First-principles data

monoclinic HfO2 (space group P21/c, No. 14), S_O–In_Hf center, charge 0, spin 1/2, on the O site with 3 Hf at a mean 2.08 Å, about C1 symmetry, nucleus: O with 2 Hf at 2.06 to 2.07 Å, 1 In at 2.34 Å and 1 S at 2.36 Å, 2.36 Å from the atom with the most spin / hybrid DFT (HSE06) (remark: this charge is never the stable one) / isotropic ¹⁷O HFCC -65.9 MHz / anisotropic ¹⁷O hyperfine coupling constant b (A∥ = a + 2b) -59.6 MHz / ¹⁷O C_Q -5.05 MHz / nuclear quadrupole coupling asymmetry η 0.41 / atomic spin population (Voronoi partitioning) 0.360 electrons / PAW-sphere s spin population of the atom 0.010 electrons
α-cristobalite SiO2(101) with 4.9 single silanols per nm², reaction O-Ta(NMe2)4* + O3 → O-Ta(NMe2)3(NMeCH2-OOOH)* (oxidant's insertion; following O-H* + Ta(NMe2)5 → O-Ta(NMe2)4* + HNMe2; the grafted Ta is bonded to one O of the surface), 1.63 nm² cell / r2SCAN+rVV10 / C-O internuclear distance across the new bond in the optimized product structure 1.47 Å / H-O internuclear distance across the new bond in the optimized product structure 0.97 Å